At the r2SCAN meta-GGA level, Mn6Ni16As7 (Fm-3m) shows a DOS at the Fermi level of 0.42 per eV per atom.
At the r2SCAN meta-GGA level, La5CrPb3 (P-62m) shows a DOS at the Fermi level of 0.72 per eV per atom.
According to r2SCAN meta-GGA, La2Pd4As3Te (P-4m2) has a DOS at the Fermi level of 0.48 per eV per atom.
According to r2SCAN+rVV10, Ba3Y3ScSe8 (R-3m) has a DOS at the Fermi level of 0.30 per eV per atom.